Computed values

## MgTi4Co5 (R-3m)
DFT-PBEsol results
shear modulus: 74.1 GPa
Young's modulus: 194 GPa

## BaMg2Cl6 (#162)
DFT (r2SCAN) results
shear modulus: 13 GPa
Young's modulus: 35 GPa

## NaGaSe2 (#140)
r2SCAN+rVV10 results
formation energy: -1.00 eV per atom

## (01-11) AgSn2Te3 surface (#164)
DFT (r2SCAN) results
surface energy: 0.30 J/m²